According to PET-MAD-S 1.6 (machine-learned potential), alpha-diplatinum silicide ((110) in-plane biaxial strain of +2.4%, no out-of-plane cell relaxation) (remark: doubtful) has a strain-induced change in total energy of 22.22 meV atom⁻¹ and a mean in-plane stress σ∥ (positive = tensile) of 9.050 GPa. At the PET-OMAD-S (machine-learned potential) level, Ni4SiGe3 in Pm (+1% biaxial strain in the (001) plane) shows a strain-induced change in total energy of 1.692 meV atom⁻¹ and a mean in-plane stress σ∥ (positive = tensile) of 2.128 GPa. At the PET-OMat-S (machine-learned potential) level, Ni₆AuHg in P6̄m2 ((112̄0)-plane biaxial strain: +2.25%) shows a strain-induced change in total energy of 9.043 meV atom⁻¹ and a mean in-plane stress σ∥ (positive = tensile) of 5.216 GPa. At the DFT-PBEsol level, monoclinic hafnium oxide in P2₁/c (under uniaxial strain of -1% in the [001] direction) shows a strain-induced change in total energy of 0.784 meV atom⁻¹ and a tension-positive uniaxial stress of -1.921 GPa.